w-BN by PBE -> calculated widest gap near the Fermi level 5.216 eV, calculated gap between filled and empty levels 5.216 eV [experiment: BN (hexagonal, P63/mmc): band gap 6.4 eV (approximate)]
Al3ScN4 (#221) by r2SCAN -> calculated widest gap near the Fermi level 2.584 eV, calculated gap between filled and empty levels 2.584 eV